Simulation summary

GGA-PBEsol gives a neutral In vacancy (site 1 of 4) in In4AlP2As3 in Cm (30-atom cell, from the pure elements) (remark: doubtful: this method may have relaxed the cell to another structure than the given one) a defect formation energy of 3.84 eV.
HSE12 predicts that a slab cut parallel to the (010) plane of LuYO₄ (about 7 Å thick (on the ordered crystal's own axes), with La for the outermost Lu) has a calculated minimum direct energy gap of 4.401 eV.
vdW-DF predicts that Cd_Ag in CrAg₃Se₄ in No. 215 (16.7% Cd) has an electronic DOS in a window of about ±0.4 eV centered on the Fermi energy of 0.396 states/eV per atom, a near-EF spin polarization of 50.98 %, a total spin moment ms of the cell of 3.112 μB and a max. atomic spin moment ms of 2.064 μB.
r²SCAN gives the (010) surface of Ge3O4 in Pbam (20.9 Å film) a valence band maximum below the vacuum level of 5.84 eV.
r²SCAN+SOC predicts that Cd substituting for Ga in TaPt9Ga2 in P4/mmm (1 in 8) has an electronic DOS in a window of about ±0.4 eV centered on the Fermi energy of 0.429 states/eV per atom.
SevenNet-0 (machine-learned potential) predicts that Mn_Ti in titanium diboride in No. 164 (1 in 18) has an energy of substitution of 2.23 eV.
PET-OMat-S+D3(BJ) (machine-learned potential) gives Hg_S[0] (site 1 of 5) in ordered Cd₀.₂Hg₀.₆Zn₀.₂S in No. 8 (30-atom cell, from the pure elements) a defect formation energy of 3.41 eV.
r²SCAN+D3(BJ) predicts that a 2D sheet of TiS₂I₂ in No. 12 (2 layers) has a calculated minimum direct energy gap of 1.086 eV.
LDA predicts that ordered Ge₀.₅Si₀.₅O₂ in No. 65 has an average volume per atom of 8.4 Å^3/atom.
GGA-PBEsol gives In substituting for Zn (next to 4 Hf, 4 Y and 3 Zn) in Y2Hf3Zn2 in R3m (1 in 8) an electronic DOS in a window of about ±0.4 eV centered on the Fermi energy of 0.725 states/eV per atom.
vdW-DF-cx predicts that v_Pd[0] (site 3 of 5) in VPd₁₄Ga in No. 123 (32-atom cell, from the pure elements) (remark: doubtful: it includes the strain energy of another functional's geometry) has a defect formation energy of 2.01 eV.
r²SCAN+SOC predicts that Mg_Ru[0] in MgRuAs in No. 62 (24-atom cell, from the pure elements) (remark: doubtful: it includes the strain energy of another functional's geometry) has a defect formation energy of 0.81 eV.
vdW-DF2 predicts that a (100) film of Hf2IrSi2 (about 8 Å thick (on the ordered crystal's own axes)) has an electronic DOS in a window of about ±0.2 eV centered on the Fermi energy of 0.713 states/eV per atom.
GGA-PBEsol predicts that PtLi₆ in No. 12 has an a-axis length of 7.585 angstrom, a cell length b of 4.397 angstrom, a cell length c of 7.015 angstrom, a ρ of 3.606 g/cc, a ⟨dNN⟩ of 2.509 angstrom and a Pt–neighbour distance averaged over the 8 closest atoms of 2.654 angstrom.
GGA-PBEsol predicts that Np₂Ni₂In in No. 127 (remark: not the ground state) has an a-axis length of 7.023 angstrom, a cell length c of 3.727 angstrom, a ρ of 12.76 g/cc, a ⟨dNN⟩ of 2.723 angstrom and a shortest interatomic distance d_min of 2.673 angstrom.
GGA-PBEsol gives a neutral Ba vacancy (site 2 of 2) in Ba2AuSi in R3m (28-atom cell, from the pure elements) a defect formation energy of 2.02 eV.